DFT results

| compound | symmetry | theory | result |
|---|---|---|---|
| Y10RuIn3 | P6_3/mmc | DFT (r2SCAN) | mean net atomic charge of Ru from Bader analysis -3.76 e |
| niobium triiodide | C2/c | r2SCAN+rVV10 | mean net atomic charge of Nb from Bader analysis 1.39 e; mean net atomic charge of I from Bader analysis -0.46 e |
| U3TiSb5 | P63/mcm | r2SCAN+rVV10 | mean net atomic charge of U from Bader analysis 1.37 e; mean net atomic charge of Ti from Bader analysis 1.19 e; mean net atomic charge of Sb from Bader analysis -1.06 e |
| Ba2CoSbO6 | C2/m | r2SCAN+U | mean net atomic charge of Ba from Bader analysis 1.62 e; mean net atomic charge of Co from Bader analysis 1.60 e; mean net atomic charge of Sb from Bader analysis 2.97 e; mean net atomic charge of O from Bader analysis -1.30 e |
| PaCl3 | Cmcm | r2SCAN+rVV10 | mean net atomic charge of Pa from Bader analysis 2.11 e; mean net atomic charge of Cl from Bader analysis -0.70 e |
| NiPt5Sb | P4/mmm | DFT (r2SCAN) | mean net atomic charge of Ni from Bader analysis 0.62 e; mean net atomic charge of Pt from Bader analysis -0.32 e; mean net atomic charge of Sb from Bader analysis 0.98 e |
| K4CaCe3S8 | R-3m | r2SCAN+rVV10 | mean net atomic charge of K from Bader analysis 0.81 e; mean net atomic charge of Ca from Bader analysis 1.52 e; mean net atomic charge of Ce from Bader analysis 1.94 e; mean net atomic charge of S from Bader analysis -1.32 e |
| Ba3AgU2S9 | P3m1 | r2SCAN+rVV10 | mean net atomic charge of Ag from Bader analysis 0.56 e; mean net atomic charge of Ba from Bader analysis 1.59 e; mean net atomic charge of U from Bader analysis 2.11 e; mean net atomic charge of S from Bader analysis -1.06 e |
| Cs2Ce4Cu4S9 | C2/m | DFT (r2SCAN) | mean net atomic charge of Cs from Bader analysis 0.80 e; mean net atomic charge of Ce from Bader analysis 1.84 e; mean net atomic charge of Cu from Bader analysis 0.45 e; mean net atomic charge of S from Bader analysis -1.19 e |
| Ni7IrPt4 | P-3m1 | DFT (r2SCAN) | mean net atomic charge of Ni from Bader analysis 0.25 e; mean net atomic charge of Ir from Bader analysis -0.30 e; mean net atomic charge of Pt from Bader analysis -0.36 e |
| C18H9F4N3O4 | P-1 | r2SCAN+rVV10 | mean net atomic charge of H from Bader analysis 0.08 e |
| K6OCl3 | R-3c | r2SCAN+rVV10 | mean net atomic charge of K from Bader analysis 0.78 e; mean net atomic charge of O from Bader analysis -1.51 e; mean net atomic charge of Cl from Bader analysis -0.89 e |
| Sc6SbTe2 | Pnma | DFT (r2SCAN) | mean net atomic charge of Sc from Bader analysis 0.94 e |
| Y11Mg9Pd4 | Cmmm | DFT (r2SCAN) | mean net atomic charge of Mg from Bader analysis -0.26 e |
| Heusler YbNi2Sn | - | DFT (r2SCAN) | mean net atomic charge of Yb from Bader analysis 1.34 e; mean net atomic charge of Ni from Bader analysis -0.57 e; mean net atomic charge of Sn from Bader analysis -0.20 e |
| Pu2N2F7 | Cmmm | r2SCAN+rVV10 | mean net atomic charge of Pu from Bader analysis 2.57 e; mean net atomic charge of N from Bader analysis 0.00 e; mean net atomic charge of F from Bader analysis -0.74 e |
| Ba4MgSbO8 | Cmmm | DFT (r2SCAN) | mean net atomic charge of Ba from Bader analysis 1.55 e; mean net atomic charge of Mg from Bader analysis 1.76 e; mean net atomic charge of Sb from Bader analysis 2.98 e; mean net atomic charge of O from Bader analysis -1.37 e |
| C18H10FeN6Ni | Pnnm | r2SCAN+rVV10 | mean net atomic charge of H from Bader analysis 0.10 e |
| La3Sn2 | P4/mbm | DFT (r2SCAN) | mean net atomic charge of La from Bader analysis 1.08 e; mean net atomic charge of Sn from Bader analysis -1.62 e |
| Np2OF8 | Immm | r2SCAN+rVV10 | mean net atomic charge of Np from Bader analysis 2.99 e; mean net atomic charge of O from Bader analysis -0.97 e; mean net atomic charge of F from Bader analysis -0.63 e |
| Ca6PN2 | C2/m | DFT (r2SCAN) | mean net atomic charge of Ca from Bader analysis 1.22 e; mean net atomic charge of P from Bader analysis -2.36 e; mean net atomic charge of N from Bader analysis -2.13 e |
| AgMgRuF6 | P-31c | DFT (r2SCAN) | mean net atomic charge of Ag from Bader analysis 0.85 e; mean net atomic charge of Mg from Bader analysis 1.79 e; mean net atomic charge of Ru from Bader analysis 1.79 e; mean net atomic charge of F from Bader analysis -0.74 e |
| MgVO3 | P-1 | r2SCAN+U | mean net atomic charge of Mg from Bader analysis 1.76 e; mean net atomic charge of V from Bader analysis 2.20 e; mean net atomic charge of O from Bader analysis -1.32 e |
| TiMn | Fd-3m | DFT (r2SCAN) | mean net atomic charge of Ti from Bader analysis 0.66 e; mean net atomic charge of Mn from Bader analysis -0.66 e |